Simulation summary

Formula & System & Functional & Remark & Result \\
\hline
a-Al$_{2}$O$_{3}$ with an OH site density of 7.2 sites/nm² & reaction [C5H7O2]* + Ru(tmm)(CO)3 → [C5H7O2]Ru(tmm)(CO)2* + CO (Ru(tmm)(CO)3 = tricarbonyl(trimethylenemethane)ruthenium) at a full inhibitor layer of acetylacetone (enol) (bound by Hacac + OH* → C5H7O2* + H2O; 3.6 per nm²), 1.11 nm² supercell, gas pressure 10 Pa & transition-state theory on r²SCAN+rVV10 & not checked against measurements; an unconfirmed saddle; one patch of a glass that a learned potential made; the slab has a lower form; with estimated vibrations & log10 of the net rate per site in s⁻¹, ignoring competing reactions (150 °C) -17.1; log10 of the net rate per site in s⁻¹, ignoring competing reactions (250 °C) -14.1; log10 of the net rate per site in s⁻¹, ignoring competing reactions (350 °C) -12.1 \\
a-HfO$_{2}$ with an OH site density of 6.7 sites/nm² & reaction O-H* + hexyne → O-(hexyne·H)* (hexyne = 3-hexyne), 1.19 nm² supercell, gas pressure 10 Pa & transition-state theory on ωB97M-V//r²SCAN+rVV10 & r2SCAN+rVV10 missed its lab check on sticking probabilities; a lower path may exist; one patch of a glass that a learned potential made & log10 of the net rate per site in s⁻¹, ignoring competing reactions (150 °C) -13.7; log10 of the net rate per site in s⁻¹, ignoring competing reactions (250 °C) -11.4; log10 of the net rate per site in s⁻¹, ignoring competing reactions (350 °C) -9.9; log10 of the net rate per site in s⁻¹, ignoring competing reactions (450 °C) -8.8 \\
W(110) (clean surface) & reaction SiMe3(NHSiMe3) → hmds* + H* (by N-H scission; SiMe3(NHSiMe3) = hexamethyldisilazane), 1.13 nm² supercell, gas pressure 10 Pa & transition-state theory on r²SCAN+rVV10 & this method missed its lab check on sticking probabilities; assumes that the H is carried off; with estimated vibrations & log10 of the net rate per site in s⁻¹, ignoring competing reactions (150 °C) 2.2; log10 of the net rate per site in s⁻¹, ignoring competing reactions (250 °C) 1.2; log10 of the net rate per site in s⁻¹, ignoring competing reactions (350 °C) 0.5; log10 of the net rate per site in s⁻¹, ignoring competing reactions (450 °C) 0.1 \\
a-SiO$_{2}$ with an OH site density of 4.1 sites/nm² & reaction O-H* + AsH3 → O-AsH2* + H2, 1.45 nm² supercell, gas pressure 10 Pa & transition-state theory on ωB97M-V//r²SCAN+rVV10 & r2SCAN+rVV10 missed its lab check on sticking probabilities; one patch of a glass that a learned potential made; the slab has a lower form; with estimated vibrations & log10 of the net rate per site in s⁻¹, ignoring competing reactions (150 °C) -27.5; log10 of the net rate per site in s⁻¹, ignoring competing reactions (250 °C) -21.9; log10 of the net rate per site in s⁻¹, ignoring competing reactions (350 °C) -18.1; log10 of the net rate per site in s⁻¹, ignoring competing reactions (450 °C) -15.4 \\
Cu(111) (clean surface) & reaction Ru(EtCp)2 → Ru(EtCp)* + EtCp* (Ru(EtCp)2 = bis(ethylcyclopentadienyl)ruthenium), 0.88 nm² supercell, gas pressure 10 Pa & transition-state theory on optB88-vdW//r²SCAN+rVV10 & r2SCAN+rVV10 missed its lab check on sticking probabilities; crowded by its periodic images; from a constrained structure, not a true saddle; the product can fall back, so it assumes a further step that takes 1 s; with estimated vibrations & log10 of the net rate per site in s⁻¹, ignoring competing reactions (150 °C) -8.3; log10 of the net rate per site in s⁻¹, ignoring competing reactions (250 °C) -8.7; log10 of the net rate per site in s⁻¹, ignoring competing reactions (350 °C) -9.3; log10 of the net rate per site in s⁻¹, ignoring competing reactions (450 °C) -9.7 \\
m-ZrO$_{2}$($\bar{1}$11) hydroxylated with 4.5 bridging OH nm⁻² & reaction Ru(chd)(CO)3 → RuC9H8O3* (in which its C bonds to the surface's O; Ru(chd)(CO)3 = tricarbonyl(1,3-cyclohexadiene)ruthenium), 1.33 nm² supercell, gas pressure 10 Pa & transition-state theory on ωB97M-V//r²SCAN+rVV10 & r2SCAN+rVV10 missed its lab check on sticking probabilities; the product can fall back, so it assumes a further step that takes 1 s; with estimated vibrations & log10 of the net rate per site in s⁻¹, ignoring competing reactions (150 °C) -11.9; log10 of the net rate per site in s⁻¹, ignoring competing reactions (250 °C) -12.7; log10 of the net rate per site in s⁻¹, ignoring competing reactions (350 °C) -13.3; log10 of the net rate per site in s⁻¹, ignoring competing reactions (450 °C) -13.7 \\
bare TiN(100) & reaction Ru(PhEt)(Et-chd) → Ru(PhEt)* + Et-chd* (Ru(PhEt)(Et-chd) = (1-ethyl-1,4-cyclohexadiene)(ethylbenzene)ruthenium) at a full inhibitor layer of ethanol (bound by EtOH → C2H5O* + ½ H2; 6.7 per nm²), 1.78 nm² cell, gas at 10 Pa & transition-state theory on optB88-vdW//r²SCAN+rVV10 & not checked against measurements; a surface atom is drawn up, over an unknown barrier; from a constrained structure, not a true saddle; its electronic state is in doubt; the final products' energy is unknown; with estimated vibrations & log10 of the net rate per site in s⁻¹, ignoring competing reactions (150 °C) -73.1; log10 of the net rate per site in s⁻¹, ignoring competing reactions (250 °C) -59.4; log10 of the net rate per site in s⁻¹, ignoring competing reactions (350 °C) -50.1 \\
bare Mo(110) & reaction Mo(CO)6 → Mo(CO)6* (between the inhibitors) at a full inhibitor layer of pyridine (bound by pyridine → C5H4N* + ½ H2; 4.6 per nm²), less one molecule per cell,, 1.54 nm² cell, gas at 10 Pa & transition-state theory on optB88-vdW//r²SCAN+rVV10 & not checked against measurements; from a constrained structure, not a true saddle; other bonds change too; the product can fall back, so it assumes a further step that takes 1 s; the top may be a constrained point on the way into the layer; with estimated vibrations & log10 of the net rate per site in s⁻¹, ignoring competing reactions (150 °C) 1.1; log10 of the net rate per site in s⁻¹, ignoring competing reactions (250 °C) 0.2; log10 of the net rate per site in s⁻¹, ignoring competing reactions (350 °C) -2.0 \\
amorphous Si$_{3}$N$_{4}$ surface with 4.3 NH$_{2}$ nm⁻² and 4.3 NH nm⁻² & reaction N-H* + MoCl5 → N-MoCl4* + HCl at a full inhibitor layer of benzenethiol (bound by PhSH + NH2* → C6H5S* + NH3; 3.4 per nm²), 1.16 nm² supercell, gas pressure 10 Pa & transition-state theory on r²SCAN+rVV10 & not checked against measurements; its edge-sharing tetrahedra may be unusually reactive; one patch of a glass that a learned potential made; the slab has a lower form; with estimated vibrations & log10 of the net rate per site in s⁻¹, ignoring competing reactions (250 °C) -22.6; log10 of the net rate per site in s⁻¹, ignoring competing reactions (400 °C) -18.1; log10 of the net rate per site in s⁻¹, ignoring competing reactions (550 °C) -15.1 \\
a-TiO$_{2}$ with an OH site density of 4.1 sites/nm² & reaction O-[C5H13O2Si]* + HfCl4 → O-HfCl3* + [C5H13O2Si]Cl* at a full inhibitor layer of trimethoxy(propyl)silane (bound by Si(nPr)(OMe)3 + H* → SiC5H13O2* + CH4O; 2.0 per nm²), 1.46 nm² supercell, gas pressure 10 Pa & transition-state theory on HSE06-D3(BJ)//r²SCAN+rVV10 & not checked against measurements; from a constrained structure, not a true saddle; one patch of a glass that a learned potential made; the product can fall back, so it assumes a further step that takes 1 s; the top may be a constrained point on the way into the layer; with estimated vibrations & log10 of the net rate per site in s⁻¹, ignoring competing reactions (150 °C) -7.4; log10 of the net rate per site in s⁻¹, ignoring competing reactions (250 °C) -6.9; log10 of the net rate per site in s⁻¹, ignoring competing reactions (350 °C) -8.1 \\
bare Ru(0001) & reaction [C4H10O3P]* + MoCl5 → Cl* + [C4H10O3P]MoCl4* at a full inhibitor layer of butylphosphonic acid (bound by BuPO3H2 → PC4H10O3* + ½ H2; 5.7 per nm²), less one molecule per cell,, 1.57 nm² cell, gas at 10 Pa & transition-state theory on rev-vdW-DF2//r²SCAN+rVV10 & not checked against measurements; each molecule is taken to wait as the bound ion; from a constrained structure, not a true saddle; includes a rearrangement of the surface; other bonds change too; the adsorbed precursor is ionized, so this holds only at about one per cell; the reference layer relaxed to a lower form; the top may be a constrained point on the way into the layer; with estimated vibrations & log10 of the net rate per site in s⁻¹, ignoring competing reactions (250 °C) 0.0; log10 of the net rate per site in s⁻¹, ignoring competing reactions (400 °C) 1.4; log10 of the net rate per site in s⁻¹, ignoring competing reactions (550 °C) 1.0 \\
AlN(0001), with NH2 on three in four of the top Al atoms and NH3 on the rest & reaction N-H* + Mo(NMe2)4 → N-Mo(NMe2)3* + HNMe2 (Mo(NMe2)4 = tetrakis(dimethylamido)molybdenum), 1.00 nm² cell, gas at 10 Pa & transition-state theory on HSE06-D3(BJ)//r²SCAN+rVV10 & r2SCAN+rVV10 missed its lab check on sticking probabilities; a lower path may exist; a structure isn't fully relaxed; crowded by its periodic images; its electronic state is in doubt; the polar slab has an unscreened field & log10 of the net rate per site in s⁻¹, ignoring competing reactions (150 °C) -17.4; log10 of the net rate per site in s⁻¹, ignoring competing reactions (250 °C) -15.0; log10 of the net rate per site in s⁻¹, ignoring competing reactions (350 °C) -13.3; log10 of the net rate per site in s⁻¹, ignoring competing reactions (450 °C) -12.0 \\
Co(0001) (clean surface) & reaction Ru(EtCp)2 → Ru(EtCp)* + EtCp* (Ru(EtCp)2 = bis(ethylcyclopentadienyl)ruthenium) at a full inhibitor layer of 3-hexyne (bound by hexyne → C6H9* + ½ H2; 3.4 per nm²), less one molecule per cell,, 1.47 nm² supercell, gas pressure 10 Pa & transition-state theory on rev-vdW-DF2//r²SCAN+rVV10 & not checked against measurements; from a constrained structure, not a true saddle; the final products' energy is unknown; with estimated vibrations & log10 of the net rate per site in s⁻¹, ignoring competing reactions (150 °C) -26.8; log10 of the net rate per site in s⁻¹, ignoring competing reactions (250 °C) -21.9; log10 of the net rate per site in s⁻¹, ignoring competing reactions (350 °C) -18.6 \\
bare C54-TiSi2(001) & reaction Hf(NMe2)4 → Hf(NMe2)3* + NMe2* (Hf(NMe2)4 = tetrakis(dimethylamido)hafnium) at a full inhibitor layer of butanal (bound by butanal → C4H7O* + H*; 3.8 per nm²), less one molecule per cell,, 1.57 nm² cell, gas at 10 Pa & transition-state theory on rev-vdW-DF2//r²SCAN+rVV10 & not checked against measurements; from a constrained structure, not a true saddle; the inhibitors move aside, over an unknown barrier; the product can fall back, so it assumes a further step that takes 1 s; the slab has a lower form; with estimated vibrations & log10 of the net rate per site in s⁻¹, ignoring competing reactions (150 °C) -27.1; log10 of the net rate per site in s⁻¹, ignoring competing reactions (250 °C) -25.6; log10 of the net rate per site in s⁻¹, ignoring competing reactions (350 °C) -24.5 \\
Si(100)-(2×1), with one H on each dimer atom & reaction Si-H* + Hf(NMe2)4 → Si-Hf(NMe2)3* + HNMe2 (Hf(NMe2)4 = tetrakis(dimethylamido)hafnium) at a full inhibitor layer of butylphosphonic acid (bound by BuPO3H2 + H* → PC4H10O3* + H2; 5.1 per nm²), less one molecule per cell,, 1.18 nm² cell, gas at 10 Pa & transition-state theory on rev-vdW-DF2//r²SCAN+rVV10 & not checked against measurements; a structure isn't fully relaxed; a surface atom is drawn up, over an unknown barrier; from a constrained structure, not a true saddle; its electronic state is in doubt; other bonds change too; the final products' energy is unknown; with estimated vibrations & log10 of the net rate per site in s⁻¹, ignoring competing reactions (150 °C) -80.8; log10 of the net rate per site in s⁻¹, ignoring competing reactions (250 °C) -66.5; log10 of the net rate per site in s⁻¹, ignoring competing reactions (350 °C) -56.8 \\